Calculated properties

We ran r²SCAN+rVV10 on tetragonal Cs2NaAuBr6 (I4/mmm) and found that its energy above the convex hull is 50 meV per atom, its cohesive energy of the solid is 2.80 eV atom⁻¹, its density ρ is 4.71 g/cm3 and its heat of formation with spin-orbit effects included is -1.256 eV atom⁻¹. We ran r²SCAN+rVV10 on C11H8N4O7 (P-1) and found that its computed VBM–CBM gap is 2.0 eV. When hexagonal Ta3AsTe3 (P63/m) is calculated with r²SCAN, the mean Bader effective charge QB of Ta is 1.12 e, the mean Bader effective charge QB of As is -1.31 e and the mean Bader effective charge QB of Te is -0.68 e. We ran r²SCAN on orthorhombic Li4Ba3As4 (Immm) and found that its bulk modulus B is 39 GPa. When monoclinic RaEu2F8 (C2/m) is calculated with HSE, the computed min. direct gap is 5.25 eV. When tetragonal V2PtGe (P4/mmm) is calculated with r²SCAN, the largest sphere-integrated spin magnetisation is 1.49 μB, the average spin splitting within 1 eV below the valence band maximum is 0.181 eV, the average spin splitting within 1 eV above the conduction band minimum is 0.21 eV and the largest transport spin polarization is 20 %. When orthorhombic Yb2In (Pnma) is calculated with r²SCAN, the n(Yb 5d) per atom summed over filled states is 1.6, the occupied Yb 5d band centre relative to EF is -2.02 eV, the n(Yb 4f) per atom summed over filled states is 13.8, the occupied Yb 4f band centre relative to EF is -0.33 eV, the n(In 5s) per atom summed over filled states is 1.0 and the occupied In 5s band centre relative to EF is -5.55 eV. We ran r²SCAN on orthorhombic YRhAl4 (Cmcm) and found that its bare intraband plasma frequency ħω_p is 4.46 eV, its smallest principal value of unscreened ħω_p is 2.68 eV, its ħω of the lowest plasmon is 15.91 eV, its plasmonic quality factor −ε1/ε2 at 633 nm is 0.18, its solar absorptance αs (opaque) is 39 % and its visible light transmittance of a 10 nm film is 22 %.